Simulation summary

CdIrNiGa (space group F-43m) was studied in DFT (LDA), where its near-Fermi-level density of states (DOS, window half-width ≈ 0.2 eV) equals 0.486 states/eV per atom, its mean Fermi speed equals 5.181 10⁵ m/s, its elastic stiffness constant C11 equals 186.1 GPa, its elastic stiffness constant C12 equals 207.4 GPa and its elastic stiffness constant C44 equals 40.02 GPa.
Sr2NiAuAl4 (space group Amm2) (-3% (001) biaxial strain) was studied in MGGAC, where its near-Fermi-level density of states (DOS, window half-width ≈ 0.2 eV) equals 0.435 states/eV per atom.